With DFT-LDA, we obtain for a film with its surfaces parallel to the (001) planes of W₂MoSi₆ (about 10 Å thick ({100} on the underlying tetragonal axes), with Hf for the outermost W) an electronic DOS in a window of about ±0.2 eV centered on the Fermi energy of 0.527 states/eV per atom and a largest on-site spin moment of 0.000 μ_B.

Calculations on a neutral Si vacancy defect (next to 5 Si and 5 W) in W₃Ge₂Si₄ [Fmm2] (27-atom cell) with GGA-PBEsol yield an electronic DOS in a window of about ±0.4 eV centered on the Fermi energy of 0.336 states/eV per atom.

Calculations on InZrCN [P4/mmm] with GGA-PBE yield a V/N of 13 A^3/atom.

With LAK, we obtain for a neutral V vacancy in C15 TaV2 [Fd-3m] (24-atom cell) (remark: doubtful: the average over energy may be far from the value at the Fermi level itself, and can even change the other way) an electronic DOS in a window of about ±0.4 eV centered on the Fermi energy of 0.962 states/eV per atom.